First-principles data

formula & space group & case & theory & remark & result \\
\hline
aluminum nitride & P6₃mc, No. 186 & wurtzite structure, in shear on (0001) along [1-100], other stresses relaxed & DFT-r2SCAN & - & τ_true(γ = 1.4%) 1.74 GPa; τ_true(γ = 3.5%) 4.31 GPa; τ_true(γ = 7%) 8.40 GPa; τ_true(γ = 10.5%) 12.1 GPa; τ_true(γ = 14%) 15.3 GPa; τ_true(γ = 17.5%) 17.9 GPa \\
silicon & Fd3̄m, No. 227 & in shear on (001) along [100], other stresses relaxed & RPBE & past the first instability in r2SCAN & τ_true(γ = 24.5%) 12.9 GPa; τ_true(γ = 26.2%) 12.8 GPa; τ_true(γ = 28%) 12.2 GPa \\
zirconium diboride & P6/mmm, No. 191 & AlB2-type structure, in shear on (0001) along [1-100], other stresses relaxed & DFT-r2SCAN & - & τ_true(γ = 1.4%) 3.59 GPa; τ_true(γ = 3.5%) 8.91 GPa; τ_true(γ = 7%) 17.4 GPa; τ_true(γ = 10.5%) 25.0 GPa; τ_true(γ = 14%) 31.4 GPa; τ_true(γ = 17.5%) 36.4 GPa \\
tantalum & Im3̄m, No. 229 & in shear on (112) along [-1-11], other stresses relaxed & RPBE & past the first instability in r2SCAN & τ_true(γ = 17.5%) 5.94 GPa; τ_true(γ = 19.1%) 5.98 GPa; τ_true(γ = 21%) 5.93 GPa; τ_true(γ = 24.5%) 5.30 GPa \\